DFT results

According to TM, magnesium silver gallium telluride (Mg2AgGaTe4) (I-42m, No. 121) has a m_e* of 0.16 m_0.
According to r2SCAN, Ba3GeS2O3 (R3m, No. 160) has a m_e* of 0.46 m_0.
According to r2SCAN, LiTiRhPb intermetallic (F-43m, No. 216) (remark: doubtful) has a m_e* of 4.70 m_0.
At the PBEsol level, Cd2ZnSeTe2 (P3m1, No. 156) shows a m_e* of 0.06 m_0.
According to mTASK, potassium magnesium antimonide (KMg4Sb3) (R-3m, No. 166) has a m_e* of 0.31 m_0.
According to PBEsol+SOC, lead aluminum sulfide (PbAl2S4) (I422, No. 97) has a m_e* of 0.26 m_0.
At the r2SCAN level, zinc iridium telluride (ZnIr2Te4) (Fd-3m, No. 227) shows a m_e* of 0.35 m_0.
According to r2SCAN+D4, BaSrPF (P4/nmm, No. 129) has a m_e* of 0.71 m_0.
At the r2SCAN level, radium strontium oxide (Ra4SrO5) (I4/m, No. 87) (remark: doubtful) shows a m_e* of 0.52 m_0.
According to TM, InAsS4 (I-4, No. 82) has a m_e* of 0.76 m_0.
According to HSE06, scandium indium sulfide (ScInS2) (R-3m, No. 166) has a m_e* of 0.66 m_0.
According to rVV10, Ca4I5Cl3 (Cm, No. 8) (remark: doubtful) has a m_e* of 1.04 m_0.